DFT results

With LC-ωPBE-D3(BJ)/SMD//B3LYP-D4, we obtain for the aqueous cleavage of the Si-O bond of Si(OH)3-OB(OH)2 (a cluster model of borosilicate glass) by two HF (3 further explicit waters, etchant at 1 mol/L, its parts already together, associative path) (remark: this method missed its lab check) a free energy of the pre-reaction complex with respect to the isolated reactants at 25 °C of 25.6 kJ mol⁻¹, a Gibbs activation energy ΔG‡ of TS1 measured from the separate reactants (3 H transfers with formation of the Si-F bond, 25 °C) of 59.4 kJ mol⁻¹, a Gibbs energy change from the separated reactants to the first intermediate (adduct) at 25 °C of 39.0 kJ mol⁻¹, a relative free energy at 25 °C of the adduct formed as the second intermediate, with the sum of the isolated reactants set to zero of 35.4 kJ mol⁻¹, a relative Gibbs energy of TS3 (Si-O scission, 25 °C, separated reactants = 0) of 47.7 kJ mol⁻¹ and a ΔG(separated reactants → product complex) at 25 °C of 13.7 kJ mol⁻¹.